## intermetallic V₃WRu₂, slab model of the (010) surface, thickness ≈ 13 Å, indexed as {110} in the underlying cubic cell, Mn substituted for the outermost Ru
HSEsol results
density of states within about 0.2 eV of the Fermi energy: 0.531 states/eV per atom

## tetragonal NiCaPN(100) (#129), t_film = 9.0 Å
PBEsol results
density of states within about 0.2 eV of the Fermi energy: 0.440 states/eV per atom

## tetragonal intermetallic VCr₈(100) (#139), t_film = 17.0 Å
HSE06 results
remark: doubtful: a missing or small moment may come from starting with too little spin, or none
density of states within about 0.2 eV of the Fermi energy: 0.497 states/eV per atom

## tetragonal vanadium nitride (V₄N₃) (#139), (100) surface plane, t_film = 10.1 Å
vdW-DF3-opt1 results
density of states within about 0.2 eV of the Fermi energy: 0.721 states/eV per atom

## cubic intermetallic MgAgSn(110) (#216), t_film = 18.2 Å
r2SCAN results
density of states within about 0.2 eV of the Fermi energy: 0.385 states/eV per atom

## rhombohedral barium gold oxide (BaAuO₂) (#166)
BEEF-vdW results
density of states within about 0.2 eV of the Fermi energy: 1.562 states/eV per atom
Fermi-surface average of v_F: 1.460 10⁵ m/s

## hexagonal intermetallic Sc₆Zr₂Ag(101̄0) (#189), t_film = 7.3 Å
r2SCAN results
density of states within about 0.2 eV of the Fermi energy: 1.500 states/eV per atom

## monoclinic strontium nickel tin nitride (Sr₂Ni₂Sn₂N) (#12), (010) surface plane, t_film = 10.4 Å
PBEsol results
density of states within about 0.2 eV of the Fermi energy: 0.527 states/eV per atom

## LaAu2GaSi (P4/nmm)
HISS results
density of states within about 0.2 eV of the Fermi energy: 0.285 states/eV per atom

## trigonal intermetallic ZrNi₃Zn₂(101̄0) (#164), t_film = 3.6 Å
PBEsol results
density of states within about 0.2 eV of the Fermi energy: 0.455 states/eV per atom

## Ti2InN (P63/mmc), (11-20) surface, 4.6 Å film
r2SCAN+SOC results
density of states within about 0.2 eV of the Fermi energy: 0.430 states/eV per atom

## rhombohedral intermetallic Ta₃W₃Mo (#160)
HSE06 results
density of states within about 0.2 eV of the Fermi energy: 0.552 states/eV per atom

## YTi2Al4 (I4/mmm), (100) surface, 10.3 Å film
PBEsol results
density of states within about 0.2 eV of the Fermi energy: 1.095 states/eV per atom

## Fe5Pt2PdNi2 (P4/mmm), (110) surface, 3.7 Å film
HSE06 results
density of states within about 0.2 eV of the Fermi energy: 0.378 states/eV per atom
spin polarization P close to the Fermi level: -34.83 %
largest atomic spin magnetic moment: 3.489 μB

## tetragonal IrLaGe₂Si(100) (#107), t_film = 6.6 Å
r2SCAN+SOC results
remark: doubtful
density of states within about 0.2 eV of the Fermi energy: 0.372 states/eV per atom

## CrTiZrN3 (I4mm), (110) surface, 8.7 Å film
PBEsol results
density of states within about 0.2 eV of the Fermi energy: 0.282 states/eV per atom
spin polarization P close to the Fermi level: -16.15 %
largest atomic spin magnetic moment: 2.688 μB

## tetragonal intermetallic U₂Pt₂In(100) (#127), t_film = 7.7 Å
PBEsol+SOC results
remark: not the ground state
density of states within about 0.2 eV of the Fermi energy: 2.395 states/eV per atom
largest atomic spin magnetic moment: 2.101 μB
maximum absolute site-resolved orbital moment m_orb: 2.633 μB

## Ba2SrMg (P4mm)
r2SCAN results
density of states within about 0.2 eV of the Fermi energy: 1.292 states/eV per atom
Fermi-surface average of v_F: 2.678 10⁵ m/s

## tetragonal titanium telluride (Ti₅Te₄) (#87), (101) surface plane, t_film = 3.4 Å
PBEsol results
density of states within about 0.2 eV of the Fermi energy: 0.973 states/eV per atom

## tetragonal lanthanum tin selenide (LaSnSe) (#139)
r2SCAN results
density of states within about 0.2 eV of the Fermi energy: 0.436 states/eV per atom

## hexagonal intermetallic BaGa(112̄0) (#194), t_film = 16.8 Å
BEEF-vdW results
remark: doubtful
density of states within about 0.2 eV of the Fermi energy: 1.107 states/eV per atom

## Pd3CuIn2 (P4/mmm), (101) surface, 9.2 Å film
PBEsol results
density of states within about 0.2 eV of the Fermi energy: 0.436 states/eV per atom

## CoAl3 (P42/mnm), (100) surface, 6.2 Å film
PBEsol results
density of states within about 0.2 eV of the Fermi energy: 0.689 states/eV per atom

## Zr2Co2Sn (Cmmm), (100) surface, 3.9 Å film
HSE06 results
density of states within about 0.2 eV of the Fermi energy: 0.537 states/eV per atom